Computed values

Calculations on the (102) facet of chalcopyrite zinc tin diphosphide (I-42d) with r²SCAN+rVV10 yield a γ_surf of 1.0 J/m^2.
With r2SCAN, we obtain for the (001) facet of MgMnTe2 (P-4m2) a γ_surf of 0.5 J/m^2.
With r2SCAN, we obtain for the (10-10) facet of LiMgH3 (R3c) a γ_surf of 0.7 J/m^2.
With r2SCAN, we obtain for the (10-10) facet of YCuAl (P-62m) a γ_surf of 1.5 J/m^2.
With r2SCAN, we obtain for the (100) facet of Y3Rh4Ge13 (Pm-3n) a γ_surf of 1.1 J/m^2.
With r2SCAN, we obtain for the (100) facet of FeRh6B3 (Cmc21) a γ_surf of 2.2 J/m^2.
Calculations on the (0001) facet of MnTa4S8 (P63/mmc) (a different cut) with r2SCAN yield a γ_surf of 0.5 J/m^2.
With r2SCAN, we obtain for the (0001) surface of Mg2Rh3Bi (P-3m1) a γ_surf of 1.4 J/m^2.
With r2SCAN, we obtain for the (0001) surface of BaGdZn2Ge2 (P63/mmc) a γ_surf of 0.9 J/m^2.
With r²SCAN+rVV10, we obtain for the (11-21) facet of ordered CdTe0.2Se0.8 (P3m1) a γ_surf of 0.5 J/m^2.
Calculations on the (001) surface of CaFeO3 (Pnma) with r2SCAN yield a γ_surf of 1.2 J/m^2.
With r2SCAN, we obtain for the (321) facet of Fe2Be (I4/mcm) a γ_surf of 2.7 J/m^2.
Calculations on the (0001) facet of ilmenite sodium metabismuthate with r2SCAN yield a γ_surf of 0.3 J/m^2.
Calculations on the (021) facet of lanthanum monogermanide (Cmcm) with r2SCAN yield a γ_surf of 0.8 J/m^2.
With r²SCAN+rVV10, we obtain for the (221) facet of CuGaTeS (Cc) a γ_surf of 0.6 J/m^2.
Calculations on the (100) facet of EuCoGe3 (I4mm) with r2SCAN yield a γ_surf of 1.0 J/m^2.
Calculations on the (010) facet of PdSe4S2I2 (P-1) with r²SCAN+rVV10 yield a γ_surf of 0.2 J/m^2.
Calculations on the (001) facet of V5Te4 (C2/m) with r2SCAN yield a γ_surf of 0.3 J/m^2.
Calculations on the (105) facet of AgAu7Al2 (I4/mmm) with r2SCAN yield a γ_surf of 0.9 J/m^2.
Calculations on the (110) facet of chalcopyrite cadmium tin diarsenide with r²SCAN+rVV10 yield a γ_surf of 0.7 J/m^2.
With r2SCAN, we obtain for the (11-22) facet of Zr5CuSn3 (P63/mcm) a γ_surf of 1.6 J/m^2.
With r2SCAN, we obtain for the (11-20) surface of ErMg3Ni8 (R3m) (no spin) a γ_surf of 1.9 J/m^2.
With r2SCAN, we obtain for the (11-1) facet of Bi2CoFeO6 (Cm) (remark: may be polar) a γ_surf of 0.9 J/m^2.
With r2SCAN, we obtain for the (11-20) facet of vanadium digermanide (P6222) a γ_surf of 1.3 J/m^2.